First-principles data

Q: What does r²SCAN give for trigonal Pd2InGa2 in No. 164?
A: The interband ε2 (3 eV) is 14 and the interband ε2 (5 eV) is 7.6.

Q: What does r²SCAN give for orthorhombic Ca6ZnGa5 in No. 65?
A: The interband ε2 (3 eV) is 8.4 and the interband ε2 (5 eV) is 4.5.

Task: estimate the r²SCAN result for Mg2Ti5C3 in R-3m.
Answer: interband ε2 (0.5 eV) 58, interband ε2 (0.75 eV) 28, interband ε2 (1 eV) 23, interband ε2 (1.25 eV) 19, interband ε2 (1.5 eV) 16 and interband ε2 (2 eV) 15

Q: What does r²SCAN give for tetragonal LaCoRuGe2 in No. 119?
A: The interband ε2 (3 eV) is 9.1 and the interband ε2 (5 eV) is 8.1.

Task: estimate the r²SCAN result for La5IrAg2 in Pbam.
Answer: interband ε2 (0.5 eV) 91, interband ε2 (0.75 eV) 55, interband ε2 (1 eV) 37, interband ε2 (1.25 eV) 30, interband ε2 (1.5 eV) 26 and interband ε2 (2 eV) 14

Task: estimate the r²SCAN result for rhombohedral BaMg4AgZn2 in No. 166.
Answer: interband ε2 (3 eV) 7.6 and interband ε2 (5 eV) 1.8

Task: estimate the r²SCAN result for Ca3RhPd2 in Cmmm.
Answer: interband ε2 (0.5 eV) 88, interband ε2 (0.75 eV) 43, interband ε2 (1 eV) 38, interband ε2 (1.25 eV) 24, interband ε2 (1.5 eV) 15 and interband ε2 (2 eV) 9.3

Task: estimate the r²SCAN result for CaCuSi3 in I4mm.
Answer: interband ε2 (0.5 eV) 29, interband ε2 (0.75 eV) 18, interband ε2 (1 eV) 13, interband ε2 (1.25 eV) 15, interband ε2 (1.5 eV) 22 and interband ε2 (2 eV) 23

Q: What does r²SCAN give for monoclinic Sc5Hf2Zr4 in No. 12?
A: The interband ε2 (0.5 eV) is 58, the interband ε2 (0.75 eV) is 38, the interband ε2 (1 eV) is 33, the interband ε2 (1.25 eV) is 27, the interband ε2 (1.5 eV) is 22 and the interband ε2 (2 eV) is 21.

Task: estimate the r²SCAN result for rhombohedral Ti2NbMo2 in No. 166.
Answer: interband ε2 (3 eV) 22 and interband ε2 (5 eV) 12

Q: What does r²SCAN give for tetragonal Y2Pt3Al4Ge in No. 115?
A: The interband ε2 (0.5 eV) is 61, the interband ε2 (0.75 eV) is 45, the interband ε2 (1 eV) is 41, the interband ε2 (1.25 eV) is 23, the interband ε2 (1.5 eV) is 17 and the interband ε2 (2 eV) is 17.

Task: estimate the r²SCAN result for tetragonal YCu4P3 in No. 123.
Answer: interband ε2 (0.5 eV) 19, interband ε2 (0.75 eV) 16, interband ε2 (1 eV) 21, interband ε2 (1.25 eV) 21, interband ε2 (1.5 eV) 18 and interband ε2 (2 eV) 16